Calculated properties

Task: estimate the PBEsol ΔSCF on r²SCAN+rVV10 geometries result for an S atom (in F3S, which has no bond to the surface; bonded to 3 F) of reacted SF6 (split into F3S (with no bond to the surface), F (on In), F (on As) and F (on Ga)) on pristine In0.5Ga0.5As (110) facet (adsorbed at an areal density of 0.69/nm²) (remark: its lab check passed, but had no case like this; the alloy is an ordered stand-in; other products may be lower; less sure, as electrons probably drifted into a level that the hole pulls down; a charge-transfer final state, so the main line may lie higher; functionals disagree widely).
Answer: S 2p3/2 binding energy (referenced to the vacuum level of the adsorbate-free surface, calibrated to one measured line) 174.01 eV